r²SCAN+rVV10 predicts that In3AsTe3 in Cm, #8 has a compression modulus of 33 GPa.

phonons at Γ and the response to a field (r²SCAN) predicts that AgAs2 in Pca21, #29 has a low-frequency dielectric constant used as input to AMSET of 16.5 and an effective polar-mode energy Epo of 11 meV.